## AlGa3N4 (space group P3m1, #156)
PET-OMAD-S (machine-learned potential) results
lowest zone-centre optic mode frequency (negative when imaginary): 102.8 cm-1

## Si3C5, sheet, -0.8% biaxial strain in its plane
PBE results
calculated Eg: 0.57 eV

## Ba2CaHf3O9 (space group Amm2, #38), -1.2% uniaxial strain along [100]
PET-OMAD-S (machine-learned potential) results
total energy per atom referenced to zero strain: 1.883 meV per atom
uniaxial stress (+ tensile, − compressive): -3.606 GPa

## Au2GaInO4 (space group C2/m, #12), -2% uniaxial strain along [001]
PBEsol results
mean atomic volume: 13.2 Å3/atom

## zinc-blende GaAs (space group F-43m), +2.4% biaxial strain in the (110) plane
LDA results
total energy per atom referenced to zero strain: 12.36 meV per atom
⟨σ∥⟩ (tension positive): 3.571 GPa

## B4N5Sc (space group R3m, #160)
MACE-MPA-0 (machine-learned potential) results
lowest zone-centre optic mode frequency (negative when imaginary): 69.97 cm-1

## CdPTe3 (space group C2/m, #12), -1.5% biaxial strain in the (001) plane
PBE+D3(BJ) results
remark: doubtful: the gap is so narrow that the bands may be inverted
mh* (harmonic average over directions): 0.382 m_e

## GeSn (space group I-4m2, #119)
PBE results
lattice parameter a: 5.532 angstrom
c-axis lattice parameter: 3.094 angstrom
mass density: 6.712 g/cm3
average nearest-neighbor distance: 2.872 angstrom
minimum Sn–neighbor distance d_min: 2.872 angstrom

## HfPtS4 (space group P2/m, #10), +1.6% uniaxial strain along [001], other dimensions held
PBE+D3(BJ) results
average nearest-neighbor distance: 2.449 angstrom
distance from platinum to the closest atom in its first coordination shell: 2.420 angstrom
d_max from Pt to its first coordination shell: 2.445 angstrom

## GaInS6Sc2 (space group Cm, #8)
PBEsol results
E_f: -1.22 eV per atom

## Y2AlN3 (space group Immm)
PBEsol results
GH: 101.9 GPa
E_Hill: 257.1 GPa

## SSe3W2 (space group C2/m, #12), +3% biaxial strain in the (100) plane
GLLB-SC results
calculated Eg: 0.96 eV